First-principles data

According to HISS, a Ga dangling bond (backed by three N) near the interface of SiO2 on the polar faces of GaN (0.7 Å into the GaN from interface 1, the Ga face, (0001), of GaN against SiO2, total charge +1, reaction: Ga-H + H on an anion → bare Ga + H2) (remark: one path at one site in one model; an end point may not be fully relaxed; r2SCAN's zero-point terms may not suit the hybrids; not checked against measurements) has an energy of the transition structure minus the summed energies of a lone neutral dangling bond, a gas-phase H2 molecule and a hole at the GaN VB maximum of -3.55 eV.